Simulation summary

compound  space group  functional  result
calcium magnesium oxide  Pmmn  r2SCAN meta-GGA  Ca-projected mean phonon frequency 266 cm^-1; Mg-projected mean phonon frequency 289 cm^-1; O-projected mean phonon frequency 384 cm^-1
perovskite dysprosium orthogallate  -  r2SCAN meta-GGA  Dy-projected mean phonon frequency 138 cm^-1; Ga-projected mean phonon frequency 242 cm^-1; O-projected mean phonon frequency 439 cm^-1
Cs2AgVS4  Fddd  r2SCAN+rVV10  Cs-projected mean phonon frequency 56 cm^-1; Ag-projected mean phonon frequency 86 cm^-1; V-projected mean phonon frequency 311 cm^-1; S-projected mean phonon frequency 228 cm^-1
ordered K1.5Na0.5WO4  C2/c  r2SCAN meta-GGA  K-projected mean phonon frequency 120 cm^-1; Na-projected mean phonon frequency 187 cm^-1; W-projected mean phonon frequency 189 cm^-1; O-projected mean phonon frequency 423 cm^-1
Ba(SCN)Cl·H2O  Pnma  r2SCAN+rVV10  Cl-projected mean phonon frequency 144 cm^-1
Nd3NiGaS7  P6_3  r2SCAN meta-GGA  Nd-projected mean phonon frequency 107 cm^-1; Ni-projected mean phonon frequency 144 cm^-1; Ga-projected mean phonon frequency 188 cm^-1; S-projected mean phonon frequency 238 cm^-1
sodium tetrachloropalladate  P4/ncc  r2SCAN meta-GGA  Na-projected mean phonon frequency 147 cm^-1; Pd-projected mean phonon frequency 149 cm^-1; Cl-projected mean phonon frequency 175 cm^-1
Ca5SnSe6  C2/m  r2SCAN+rVV10  Ca-projected mean phonon frequency 174 cm^-1; Sn-projected mean phonon frequency 85 cm^-1; Se-projected mean phonon frequency 125 cm^-1
NiCo4S8  F-43m  r2SCAN meta-GGA  Ni-projected mean phonon frequency 209 cm^-1; Co-projected mean phonon frequency 207 cm^-1; S-projected mean phonon frequency 276 cm^-1
indium phosphate  I4_1/amd  r2SCAN meta-GGA  In-projected mean phonon frequency 166 cm^-1; P-projected mean phonon frequency 638 cm^-1; O-projected mean phonon frequency 510 cm^-1
Heusler Co2VSi  -  r2SCAN meta-GGA  Co-projected mean phonon frequency 209 cm^-1; V-projected mean phonon frequency 252 cm^-1; Si-projected mean phonon frequency 311 cm^-1
CsHIF7  P-1  r2SCAN meta-GGA  Cs-projected mean phonon frequency 55 cm^-1; H-projected mean phonon frequency 1510 cm^-1; I-projected mean phonon frequency 207 cm^-1; F-projected mean phonon frequency 268 cm^-1
yttrium hexaboride  Pm-3m  r2SCAN meta-GGA  Y-projected mean phonon frequency 59 cm^-1; B-projected mean phonon frequency 699 cm^-1
anorpiment (As2S3)  P-1  r2SCAN+rVV10  As-projected mean phonon frequency 168 cm^-1; S-projected mean phonon frequency 235 cm^-1
Zr2NiP  P2_1/m  r2SCAN meta-GGA  Zr-projected mean phonon frequency 163 cm^-1; Ni-projected mean phonon frequency 184 cm^-1; P-projected mean phonon frequency 297 cm^-1
Ag3PdF7  Cm  r2SCAN meta-GGA  Ag-projected mean phonon frequency 88 cm^-1; Pd-projected mean phonon frequency 261 cm^-1; F-projected mean phonon frequency 270 cm^-1
BaBi3Fe3TiO12  R3  r2SCAN+U  Ba-projected mean phonon frequency 121 cm^-1; Bi-projected mean phonon frequency 95 cm^-1; Fe-projected mean phonon frequency 245 cm^-1; Ti-projected mean phonon frequency 325 cm^-1; O-projected mean phonon frequency 383 cm^-1
Tb2OSeF2  P63/m  r2SCAN meta-GGA  Tb-projected mean phonon frequency 134 cm^-1; O-projected mean phonon frequency 433 cm^-1; Se-projected mean phonon frequency 148 cm^-1; F-projected mean phonon frequency 293 cm^-1
KZn2(BO3)Cl2  R32  r2SCAN meta-GGA  K-projected mean phonon frequency 98 cm^-1; Zn-projected mean phonon frequency 186 cm^-1; B-projected mean phonon frequency 907 cm^-1; O-projected mean phonon frequency 512 cm^-1; Cl-projected mean phonon frequency 141 cm^-1
NiU2O6  P321  r2SCAN+U  Ni-projected mean phonon frequency 212 cm^-1; U-projected mean phonon frequency 146 cm^-1; O-projected mean phonon frequency 374 cm^-1
CuGa3P2Se2  P-4m2  r2SCAN meta-GGA  Cu-projected mean phonon frequency 124 cm^-1; Ga-projected mean phonon frequency 177 cm^-1; P-projected mean phonon frequency 318 cm^-1; Se-projected mean phonon frequency 166 cm^-1
FeIn2PuO8  Cmmm  r2SCAN+U  Fe-projected mean phonon frequency 213 cm^-1; In-projected mean phonon frequency 168 cm^-1; Pu-projected mean phonon frequency 177 cm^-1; O-projected mean phonon frequency 399 cm^-1
Ga2Te2Se  Cc  r2SCAN+rVV10  Ga-projected mean phonon frequency 164 cm^-1; Te-projected mean phonon frequency 104 cm^-1; Se-projected mean phonon frequency 145 cm^-1
sodium hexatitanate  C2/m  r2SCAN meta-GGA  Na-projected mean phonon frequency 109 cm^-1; Ti-projected mean phonon frequency 326 cm^-1; O-projected mean phonon frequency 430 cm^-1